Simulation summary

C1 N1 Sc1 Ta1 (space group P4/nmm, #129) / r²SCAN / density: 9.36 g/cm³ / energy above competing phases: -3 meV/atom / cohesive energy: 7.54 eV/atom / states at Fermi level: 0.15 per eV per atom
Cs4 Mg1 Sb2 (space group R$\bar{3}$m, #166) / HSE06 / calculated least direct gap: 1.42 eV / calculated band gap with spin-orbit coupling: 1.13 eV
Nb1 O6 Rb1 Sc2 (space group R$\bar{3}$, #148) / PBE0 / formation energy: -3.11 eV per atom
Na1 Nb1 O2 (space group P6$_{3}$/mmc, #194) / r2SCAN with independent particles and HSE06's gap, at 589 nm / birefringence at 589 nm, if that lies below the direct gap: 1.365 / refractive index at 589 nm, if that lies below the direct gap: 3.06